the study of a defect (r2SCAN, against HSE06's band edges, with one trapped carrier's self-interaction removed) gives interstitial Mg in Ga7AlO12 [P-1] a defect formation energy for a midgap Fermi level, minimized over the allowed atomic chemical potentials of 1.70 eV and an interstitial E_f at E_F = E_g/2 (elemental chemical potential) of -1.33 eV.